{"compound": "NaZn(OH)3 (sodium trihydroxozincate)", "space_group": "P42bc, no. 106", "method": "HSE06 hybrid DFT", "calculated least direct gap [eV]": 5.33}
{"compound": "La4InSb2(310) surface", "space_group": "I-42d, no. 122", "method": "r2SCAN+rVV10", "surface energy [J/m²]": 1.00}
{"compound": "VPd6Al", "space_group": "Fm-3m, no. 225", "method": "r2SCAN meta-GGA", "density [g/cm³]": 10.23, "energy above competing phases [meV/atom]": 23, "cohesive energy [eV/atom]": 4.55, "states at Fermi level [per eV per atom]": 0.76}
{"compound": "Bi3InTa4O16", "space_group": "P2, no. 3", "system": "temperature: 300", "method": "r2SCAN meta-GGA", "lattice thermal conductivity in its best direction at 300 K by the Boltzmann equation in r2SCAN [W/(m K)]": 2.53, "mean lattice thermal conductivity with one isotope of each element at 300 K by the Boltzmann equation in r2SCAN [W/(m K)]": 1.99, "share of the heat-carrying phonons' scattering that is by four-phonon collisions at 300 K by the Boltzmann equation in r2SCAN [%]": 8.7, "free path beyond which half of the heat is carried at 300 K by the Boltzmann equation in r2SCAN [nm]": 10.3, "lattice thermal conductivity along a at 300 K by the Boltzmann equation in r2SCAN [W/(m K)]": 1.71, "lattice thermal conductivity along b at 300 K by the Boltzmann equation in r2SCAN [W/(m K)]": 1.77}
{"compound": "LiPF6·3H2O(10-11) surface", "space_group": "P63mc, no. 186", "method": "r2SCAN+rVV10", "surface energy [J/m²]": 0.23}
{"compound": "Na2Cu5Si4O14", "space_group": "P-1, no. 2", "method": "r2SCAN+U", "volume [Å³ per atom]": 11.8}
{"compound": "Ti5Al2CN2", "space_group": "R-3m", "system": "(0001) surface", "method": "r2SCAN meta-GGA", "surface energy [J/m²]": 2.27}
{"compound": "Zr4AlGe(103) surface", "space_group": "I422, no. 97", "method": "r2SCAN meta-GGA", "surface energy [J/m²]": 2.08}
{"compound": "ordered Mg0.25Cd0.25Zn0.5Se", "space_group": "I-42m, no. 121", "method": "r2SCAN meta-GGA", "net magnetic moment [μB per atom]": 0.00}
{"compound": "Na2CrO4", "space_group": "Cmcm", "system": "(010) surface, no spin", "method": "r2SCAN meta-GGA", "remark": "may be polar", "surface energy [J/m²]": 1.22}
{"compound": "ZrNb2Pd9(106) surface", "space_group": "I4/mmm, no. 139", "method": "r2SCAN meta-GGA", "surface energy [J/m²]": 2.15}
{"compound": "MnInAlS4", "space_group": "R3m, no. 160", "method": "an independent-particle absorption spectrum (r2SCAN+rVV10, shifted to HSE06's gap)", "limiting solar efficiency of a film 30 nm thick [%]": 2.18, "calculated height of the onset of absorption above the band gap [eV]": 0.77, "birefringence at 589 nm": 0.220, "refractive index at 589 nm": 2.54}